DFT results

1. PtNi2 (Cmcm): MS-B86bl (remark: doubtful: it includes the strain energy of another functional's geometry) enthalpy of formation -0.1 eV atom⁻¹